First-principles data

Task: estimate the r²SCAN result for AuPt<sub>2</sub>ZnO<sub>6</sub> (space group Cmmm).
Answer: ε<sub>2</sub>^inter(3 eV) 6.1 and ε<sub>2</sub>^inter(5 eV) 9.4

Q: What does r²SCAN give for Al<sub>5</sub>Rh<sub>4</sub>Co (space group P4/mmm)?
A: The ε<sub>2</sub>^inter(0.5 eV) is 30, the ε<sub>2</sub>^inter(0.75 eV) is 27, the ε<sub>2</sub>^inter(1 eV) is 25, the ε<sub>2</sub>^inter(1.25 eV) is 23, the ε<sub>2</sub>^inter(1.5 eV) is 19 and the ε<sub>2</sub>^inter(2 eV) is 15.